Computed values

Ra3BiO3Br3 (space group P21/m) / r2SCAN+rVV10 / volume per atom 29 Å³/atom